When Cu2MgGeSSe3 in Cm (at 2 GPa) is calculated with PET-OMat-S (machine-learned potential), the min. optical phonon freq. at Γ (imag. as negative) is 52.59 1/cm.

When CsRbCd2P2 in P4mm (-0.8% biaxial strain in the (001) plane) is calculated with hybrid DFT (HSE06), the computed smallest valence-to-conduction band gap at the same k-point is 1.206 eV, the elastic strain energy is 0.762 meV atom⁻¹ and the avg. in-plane stress (+ = tension) is -0.520 GPa.

We ran DFT (r2SCAN) on potassium zinc antimonide (K4ZnSb2) in R-3m, #166 (-2% (10-10) biaxial strain) (remark: without LO-TO splitting) and found that its ω_max(Γ) is 294 1/cm.

When LiFe2IO6 in R3, #146 (keeping the LiNi2IO6 lattice) is calculated with DFT (r2SCAN) (remark: without LO-TO splitting), the ω_max(Γ) is 678 1/cm.

We ran DFT (PBEsol) on CsScS2 in R-3m and found that its average electron effective mass is 0.50 m_e.

When hafnium zirconium titanium nitride (HfZrTi2N2) in Pm, #6 is calculated with DFT (PBEsol), the volume per atom is 13.7 Å^3/atom.

We ran hybrid DFT (HSE06) on Rb2RuClBr5 in I4mm, #107 (keeping the Cs2RuClBr5 lattice) and found that its net spin moment is 0.22 μB/atom.

We ran DFT-LDA on CaMnS2O8 in C2/m and found that its average electron effective mass is 2.72 m_e.

We ran DFT (PBEsol) on Ag2CdGeS3Se in Cm, #8 and found that its formation energy per atom is -0.32 eV per atom.

We ran r2SCAN+D3(BJ) on In3Se2S2 in C2/m and found that its volume per atom is 23.5 Å^3/atom.

We ran DFT (r2SCAN) on intermetallic Mn3Co4Ru2Bi3 in Imm2, #44 and found that its density is 11.35 g/cm3, its avg. NN distance r_NN is 2.664 Å, its length of lattice vector a is 4.387 Å, its unit-cell edge length b is 13.19 Å, its lattice parameter c is 6.217 Å and its average bond length from Ru to its 8 closest atoms is 2.708 Å.

We ran DFT (r2SCAN) on GaAl3N2P2 in Pm (+4.5% uniaxial strain along [001], other dimensions held) and found that its avg. NN distance r_NN is 2.059 Å, its smallest first-neighbour distance of phosphorus is 2.307 Å and its longest P–X distance (X = first-shell neighbor) is 2.448 Å.